Calculations on an In atom (bonded to 5 O; 2.50 Å from the defect) at interstitial H (charge +1; as a hydroxyl; nearest metals Zn at 2.4 Å, In at 2.5 Å, Ga at 2.5 Å, Ga at 2.5 Å and Zn at 2.6 Å) in amorphous phase of In-Ga-Zn-O with 2:1:2 cation stoichiometry with LAK on r2SCAN geometries (remark: such values missed their lab check, which had only other elements; a learned potential made the glass) yield an indium-115 quadrupolar coupling C_Q of 335 MHz.
Calculations on the gas-phase dissociative ionization e⁻ + AlMe2Ph → AlMe2 + Ph⁺ + 2 e⁻ with PBE0-D3(BJ)//ωB97X-D3(BJ) (remark: not checked against measurements) yield a thermochemical threshold at 0 K of 12.09 eV.
With rev-vdW-DF2, we obtain for the band of the symmetric N-H stretch of weakly hydrogen-bonded NH2 bonded to Si (one mode per cell) at the reacting site after the step N-H* + SiMe2(NMe2)2 → N-SiMe(NMe2)2* + CH4 on β-Si3N4(0001) covered with NH2 (6.0 nm⁻²) and NH (6.0 nm⁻²) (lateral cell size 1.5 nm²) (remark: such values missed their lab check in r2SCAN+rVV10; the product may have lower forms) a wave number (harmonic) of 3354 cm^-1.
Calculations on a N interstitial defect (N_i) in wurtzite zinc(II) oxide (charge +2, spin 1/2, about Cs symmetry, nucleus: Zn with 4 O at 1.93 to 2.15 Å, 2.88 Å from the atom with the most spin, mean of 2 alike) with r2SCAN on HSE06 geometries (remark: this charge is never the stable one) yield a quadrupole coupling constant of ⁶⁷Zn of 33.8 MHz and a spin-up minus spin-down electron count in the atom's Voronoi cell of 0.009 electrons.
With RPBE, we obtain for S_Si at the CoSi2(111) (Si-terminated)/TaN(0001) (WC-type, Ta-terminated) coincidence interface (one solute per 0.86 nm² of interface, lattice-matched at 7:12 surface cells with a 10.9° twist, mismatch strain of -2.2% and -2.2% taken up by TaN) (remark: the same calculation in r2SCAN missed its lab check; an idealized interface, with no sites tried inside the TaN; the conductor would break within itself first) a Rice-Wang ΔW_sep per solute, solute retained on the cleaved TaN surface (< 0 embrittling) of -2.40 eV.
In experiments on GaN (wurtzite, P63mc), the defect level above the valence band is 0.41 eV (for Hg, acceptor, Ga site). With DD-r2SCAN, we obtain for a Hg atom occupying a Ga lattice site (HgGa) in wurtzite gallium(III) nitride (total magnetization (μB): 1 for q = 0, 0 for q = -1) a (0/-1) level relative to the valence band maximum of 0.96 eV and a (0/-1) level's depth below the conduction band minimum of 2.73 eV.
With harmonic transition-state theory on optB88-vdW//rev-vdW-DF2, we obtain for SiFI2* dissociation to SiI2* + F* on Si-terminated RhSi(011), a MnP-type structure indexed with b < a < c (remark: the same calculation in rev-vdW-DF2 missed its lab check on barriers; a lower path, on which other bonds change too, may exist) a base-10 logarithm of the forward reaction rate constant in s⁻¹ at 200 °C of 6.7, a base-10 logarithm of the forward reaction rate constant in s⁻¹ at 300 °C of 7.7, a base-10 logarithm of the forward reaction rate constant in s⁻¹ at 400 °C of 8.4 and a log10 of the reverse reaction rate per site in s⁻¹ at unit coverages and 300 °C of 3.6.
Calculations on the reaction Si-O + HBr → Si-Br + H-O of one molecule with one Si-O bond in Si2N2O glass (at one Si–O–Si linkage of 120°, 1.62 Å breaking bond selected for a low-energy saddle point, target Si bonded to 2 O and 2 N, leaving O to 2 Si) with rev-vdW-DF2 on r2SCAN+rVV10 geometries (remark: the same calculation in r2SCAN+rVV10 missed its lab check on reaction energies; a learned potential made the glass; the attacked bond doesn't fully break) yield a reaction energy ΔE referenced to the isolated molecule and the bare glass, negative if favorable of 0.65 eV.
With harmonic transition-state theory on rev-vdW-DF2, we obtain for the reaction SiH3OC(CH3)(CHC(CH3)(O))* → SiH2OC(CH3)(CHC(CH3)(O))* + H* on Ru(10-15) (remark: this method missed its lab check on barriers; it probably has a faster way to split; no saddle, as the path falls straight to the products; a reactant or product has no intact minimum) a log10 of the reverse reaction rate per site in s⁻¹ at unit coverages and 300 °C of -17.2.
Calculations on the initial uptake of Hf(NO3)4 with no inhibitor on pristine Cu(111) against a β-Si3N4(0001) surface carrying 6.0 OH and 6.0 NH groups per nm² (precursor gas at 10 Pa) with transition-state theory on optB88-vdW//r2SCAN+rVV10 (no better than guessing on published processes) (remark: r2SCAN+rVV10 missed its lab check on sticking probabilities; first steps on ideal surfaces, not a film's selectivity; the slab has a lower form; this approach missed its lab check on selectivity; uptake on Cu(111) may be too high; uptake on hydroxylated Si3N4 may be too high) yield a lg of the uptake rate on Cu(111) relative to that on hydroxylated Si3N4, at 150 °C of 0.0, a lg of the uptake rate on Cu(111) relative to that on hydroxylated Si3N4, at 250 °C of 0.3 and a lg of the uptake rate on Cu(111) relative to that on hydroxylated Si3N4, at 350 °C of 1.1.
With r2SCAN+rVV10, we obtain for the reaction PH2(tBu) → C4H10P* + H* (by P-H scission, with the H going to the surface's O, opening one of the surface's Si-O bonds; PH2(tBu) = (tert-butyl)phosphine) on methylated amorphous SiO2 as a model for SiOCH, with 2.8 Si–CH3 nm⁻² and 1.4 OH nm⁻² (lateral cell area: 1.45 nm²) (remark: one patch of a glass that a learned potential made; the slab may have a lower form) a d_TS(H–O) of the bond formed in the reaction of 1.08 angstrom, a d_TS(P–Si) of the bond formed in the reaction of 2.51 angstrom, a P–H separation at the saddle point for the bond that breaks of 1.86 angstrom, an O–Si separation at the saddle point for the bond that breaks of 1.83 angstrom and a minimum possible magnitude of the transition state's imaginary frequency of 104 cm^-1.
Calculations on gaseous CH2ClI⁺ (doublet, cation of: chloroiodomethane) with ωB97X-D3(BJ) yield a zero-point vibrational energy of 0.777 eV, a minimum harmonic frequency ω_min of 178 cm^-1 and a harmonic wavenumber of the highest-frequency mode of 3267 cm^-1.
Calculations on a freestanding 3.11-nm-thick (111)-oriented thin film of iridium in Fm-3m (slab of 14 atomic layers, ordered O adlayer (7.8 atoms/nm²) on the top surface, 300 K, transport along [10-1]) with PBEsol + non-self-consistent spin-orbit coupling on rescaled r2SCAN geometries (remark: not checked against measurements) yield a ballistic Landauer conductance per width of 53.5 G₀/nm, a conductance per unit cross-section in the ballistic limit of 1.34 ×10¹⁵ S/m², a bulk-normalized ballistic conductance per area of 0.689, a CRTA conductivity divided by the bulk value at identical τ of 0.499 and a ballistic conductance normalised by that of the bare film for the same transport direction of 0.790.
Calculations on 4H-SiC (P63mc) with B on 2.78% of the Si sites (1.3×10²¹ cm⁻³) (periodic array of neutral dopants, site beside 4 C (hexagonal), at the undoped r2SCAN lattice, site symmetry 3m) with r2SCAN (remark: not checked against measurements; another form is close in energy, and other methods may prefer it) yield a relative c-axis expansion expected on cell optimization of -0.229 %, a lattice strain ε_⊥c for an unconstrained cell of -0.305 %, a dopant lattice expansion coefficient β = (Δa/a)/N of -2.08 Å^3 and a calculated strain-induced band-gap shift (dopant lattice strain only) of -0.004 eV.
Calculations on an O atom (bonded to C, and to Zr of the surface) of intact adsorbed HCOOH on clean monoclinic ZrO2(-111) slab (surface coverage 0.75 nm⁻²) with r2SCAN ΔSCF on r2SCAN+rVV10 geometries (remark: not checked against measurements; at best metastable, as a reacted form is lower) yield an O 1s core-level shift (CLS) from the line of O bound to C in gas-phase HCOOH of -2.45 eV, an O 1s CLS in the initial-state approximation, relative to O bonded to C in isolated HCOOH molecules of -0.18 eV and a screening term in ΔE_B(O 1s) relative to C-bound O in HCOOH(g) of -2.27 eV.
Calculations on CH3CCHCCH2_ad → CH2CCHCCH2_ad + H_ad on PtSi (011) (Si-terminated, axes b < a < c) with rev-vdW-DF2 (remark: this method missed its lab check) yield a forward activation barrier from the adsorbed reactant of 1.64 eV.
Calculations on the vacancy–O complex (VSi–OC) in 4H-carborundum (4H polytype, charge 0, spin 1, on the hexagonal site of C and the quasi-cubic site of Si, about Cs symmetry, nucleus: Si with 4 C at 1.82 to 1.90 Å, 1.82 Å from the atom with the most spin, mean of 2 alike, the lower in isotropic coupling's size of 2 such) with r2SCAN on HSE06 geometries (remark: the isotropic part lacks core polarization) yield an A_iso(²⁹Si) of 11.9 MHz and an axial component b of the ²⁹Si hyperfine tensor (A∥ = a + 2b) of -0.37 MHz.
With r2SCAN, we obtain for an O atom (bonded to 1 Ga and 3 Zn; 3.65 Å from the defect) at interstitial H (charge +1; as a hydroxyl; nearest metals In at 2.5 Å, In at 2.7 Å, In at 2.7 Å, Ga at 2.7 Å and Ga at 2.8 Å) in InGaZnO4 in the amorphous phase (remark: not checked against measurements; a learned potential made the glass; without the cell's charged background, about 0.2 eV higher per unit of positive charge; with the core hole its sign may differ) a ΔE_B(O 1s, initial state) with respect to the pristine-film O average of -0.22 eV and an initial-state oxygen 1s core-electron binding energy minus that of the same atom without the defect of 0.02 eV.
Calculations on interstitial H in amorphous In-Ga-Zn oxide (In:Ga:Zn = 4:1:1) (174-atom sample no. 5) with r2SCAN (remark: a learned potential made the glass; not checked against measurements; the RPA puts such levels lower in energy; corrected for the glass's own relaxation) yield a +1/-1 charge-state transition level measured downward from the CBM (each charge at its preferred site, non-hydride configurations excluded at -1) of -1.06 eV.
Calculations on a Cl atom (bonded to Al; accepting an H bond from N; one of 3 alike) of intact adsorbed AlCl3 on AlN(0001) with 0.75 ML NH2 and 0.25 ML NH3 together capping every top Al atom (surface coverage 1.00 nm⁻²) with r2SCAN ΔSCF on r2SCAN+rVV10 geometries (remark: not checked against measurements; the slab has an unscreened polarization field) yield a Cl 2p3/2 core-level shift (CLS) from the line of Cl bound to Al in gas-phase AlCl3 of -5.08 eV, a Cl 2p3/2 CLS in the initial-state approximation, relative to Cl bonded to Al in isolated AlCl3 molecules of -3.69 eV and a screening term in ΔE_B(Cl 2p3/2) relative to Al-bound Cl in AlCl3(g) of -1.39 eV.
Calculations on the homogeneous gas reaction MoO2Cl2 + Si2H6 → Mo(SiH3O)2Cl2 (addition route) with ωB97X-D3(BJ) yield a product Si-Si distance (bond broken in the reaction) of 5.40 angstrom, a Si–Si Mayer bond order in the product (cleaved bond) of 0.00, a new Si–O bond length in the product of 1.67 angstrom, a MBO of the newly formed Si–O bond in the product of 0.99, a Hirshfeld atomic charge q(Mo) in the product of 0.79 e and a q_Hirshfeld(Si) at the reaction site in the product of 0.39 e.
With r2SCAN+rVV10, we obtain for a C atom (bonded to H and 2 C; one of 2 alike) of intact adsorbed MgCp2 on pristine (010) facet of Pnma NiSi (smallest lattice constant b) (surface coverage 0.89 nm⁻²) (remark: the thin slab distorts; the surface is metastable, as it has a lower form; partly dissociated, with a bond stretched by over 18%; at best metastable, as a reacted form is lower) a d(C–H) of 1.08 angstrom, a smallest bond length d(C–C) of 1.37 angstrom, a max. C-C bond distance of 1.44 angstrom and a height above the topmost non-hydrogen atom of the adsorbate-free surface of 3.2 angstrom.
Calculations on an In atom (bonded to 5 O at 2.05 to 2.25 Å) in amorphous In-Ga oxide (In:Ga = 1:1) (defect-free, quenched sample 1) with LAK on r2SCAN geometries (remark: such values missed their lab check, which had only other elements; a learned potential made the glass) yield an indium-115 quadrupolar coupling C_Q of 338 MHz.
Calculations on H2 adsorbed on a full inhibitor layer of benzaldehyde (bound by benzaldehyde → C7H5O* + ½ H2; 2.0 per nm²) on clean (110) facet of W (lateral cell area: 1.48 nm²) with r2SCAN+rVV10 yield a change in surface dipole moment per simulation cell upon adsorption (positive when its positive end faces outward) of 0.03 e Å, a work function change ΔΦ on adsorption of -0.04 eV, a zero-point vibrational energy correction to E_ads of 0.05 eV and a harmonic entropy change of adsorption, ΔS_ads(250 °C, 1 bar) of -75 J/(mol K).